Simulation summary

When the initial uptake of bis(ethylcyclopentadienyl)ruthenium after the inhibitor 1,3-dimethylimidazol-2-ylidene (100 Pa; a full layer wherever it stays) on bare Cu(111) vs. methylated a-SiO2 as a SiOCH model (2.8 nm⁻² Si-CH3, 1.4 nm⁻² OH) (precursor supplied at 10 Pa) is calculated with transition-state theory on optB88-vdW//r2SCAN+rVV10 (no better than guessing on published processes) (remark: r2SCAN+rVV10 missed its lab check on sticking probabilities; first steps on ideal surfaces, not a film's selectivity; one patch of a glass that a learned potential made; the slab may have a lower form; this approach missed its lab check on selectivity; uptake on Cu(111) is rough; uptake on SiOCH may be too high), the base-10 logarithm of the uptake rate on Cu(111) relative to SiOCH at 250 °C is -6.4 and the base-10 logarithm of the uptake rate on Cu(111) relative to SiOCH at 350 °C is -6.1.